First-principles data

r2SCAN gives NaLi₂AlF₆ [Pna2₁] an E_form of -3.43 eV atom⁻¹.
r2SCANh gives Sr2PbTiO6 [I4/m] a net magnetic moment μ of 0.00 Bohr magnetons per atom.
r2SCAN+rVV10 predicts that α-dipotassium ditelluride has an E_form of -0.99 eV atom⁻¹.
r2SCAN+rVV10 gives rubidium telluride [P6₂22] a net magnetic moment μ of 0.00 Bohr magnetons per atom.
PBE gives CsVMo₂O₈ [P-3m1] a calculated energy gap of 0.00 eV.
r2SCAN gives Zr2TiRu3Sb3 [I-4m2] a highest magnetic moment on any atom of 0.60 μ_B, a saturation magnetization of 0.00 T, a magnitude of the spin polarization at the Fermi level of 0.0 % and a ferromagnetic stabilization energy relative to the lowest competing magnetic order of -7 meV per magnetic atom.
HSEsol predicts that cesium auride [Cmcm] has a net magnetic moment μ of 0.00 Bohr magnetons per atom.
r2SCAN gives VPd₂Be₂ [P4mm] a net magnetic moment μ of 0.19 Bohr magnetons per atom.
r2SCAN+U predicts that ThUF₉ [P422] (remark: the magnetic order is undecided) has a net magnetic moment μ of 0.09 Bohr magnetons per atom.
r2SCAN gives Cr₇Ni₂Sb₈ [P1] a highest magnetic moment on any atom of 3.43 μ_B, a saturation magnetization of 0.79 T, a magnitude of the spin polarization at the Fermi level of 50 % and a ferromagnetic stabilization energy relative to the lowest competing magnetic order of 4.2 meV per magnetic atom.
an independent-particle absorption spectrum (r2SCAN+rVV10, shifted to G0W0's gap) predicts that potassium phosphide [P6₃/mmc] (gap: G0W0, wavelength: 589, thickness: 500) has a calculated absorption onset offset E_onset − E_g of 0.11 eV, a n(589 nm) of 2.72 and a 589 nm birefringence of 0.111.
r2SCAN predicts that lithium osmate [P6₃22] has a V/N of 9.2 Å³/atom.
r2SCAN predicts that Rb₄MnSe₃ [P6₃/mmc] has a calculated minimum direct band gap of 1.04 eV.
evGW0 predicts that TaI3Br [P-1] has a calculated energy gap of 1.89 eV.
r2SCAN gives Tl3Sb4O12 [R-3] an energy relative to the most stable decomposition products of 23 meV per atom and a density of states at the Fermi energy of 0.20 per eV per atom.
r2SCAN predicts that SrCr₂S₄ [Imma] has a net magnetic moment μ of 0.86 Bohr magnetons per atom.